Heusler ZrAu2In, neutral O interstitial defect (O_i), 32 atoms per supercell, pure elements as reference | BLYP (remark: doubtful: it includes the strain energy of another functional's geometry) | defect formation enthalpy ΔH_f -0.18 eV
tetragonal InAl2NAs2 (space group I-4m2, no. 119), neutral As self-interstitial (As_i), 30 atoms per supercell, pure elements as reference | DFT (LDA) (remark: doubtful: it includes the strain energy of another functional's geometry) | defect formation enthalpy ΔH_f -0.44 eV
rhombohedral MgCd6Se6Te (space group R3m, no. 160), neutral Cd vacancy (V_Cd) (site 6 of 6), 42 atoms per supercell, pure elements as reference | SCAN (remark: doubtful: it includes the strain energy of another functional's geometry) | defect formation enthalpy ΔH_f 3.83 eV
hexagonal La2PdAs2 (space group P6_3/mmc, no. 194), neutral As-on-Pd antisite defect (As_Pd), 30 atoms per supercell, pure elements as reference | DFT-r2SCAN | defect formation enthalpy ΔH_f 1.45 eV
trigonal ZrTaSe2Te2 (space group P-3m1, no. 164), neutral Te self-interstitial (Te_i), 24 atoms per supercell, pure elements as reference | optB88-vdW (remark: doubtful: it includes the strain energy of another functional's geometry) | defect formation enthalpy ΔH_f 3.10 eV
trigonal ZrPtSe2Te2 (space group P3m1, no. 156), neutral Te vacancy (V_Te) (site 4 of 4), 36 atoms per supercell, pure elements as reference | rVV10 | defect formation enthalpy ΔH_f 1.48 eV
monoclinic WSTe (space group Cm, no. 8), neutral Te-on-S antisite defect (Te_S) (site 4 of 4), 24 atoms per supercell, pure elements as reference | PET-MAD-S 1.6 (machine-learned potential) (remark: doubtful: it includes the strain energy of another functional's geometry) | defect formation enthalpy ΔH_f 1.27 eV
In8P5As2Sb (space group Amm2), neutral P vacancy (site 1 of 2), 32-atom cell, from the pure elements | DFT-r2SCAN (remark: doubtful) | defect formation enthalpy ΔH_f 2.76 eV